DFT results

When hexagonal boron nitride in #194 (started as NiAs type) is calculated with r²SCAN (remark: doubtful: it includes the strain energy of another functional's geometry), the structural energy difference relative to the Fmm2 form is 1967 meV/atom. When tetragonal Al2CuCo in #123 is calculated with PET-OMat-S (machine-learned potential) (remark: without LO-TO splitting), the ω_max(Γ) is 355 cm-1. We ran GGA-PBE on zinc blende silicon carbide (+2% biaxial strain in the (111) plane, other dimensions held) and found that its ε_s is 10.6. Experiment gives unstrained SiC (3C, F-43m) a static permittivity of 9.7 (300 K). We ran GGA-PBEsol on cubic titania in #227 (-2.4% biaxial strain in the (001) plane) and found that its strain energy per atom is 5.591 meV/atom and its avg. in-plane stress (+ = tension) is -1.483 GPa.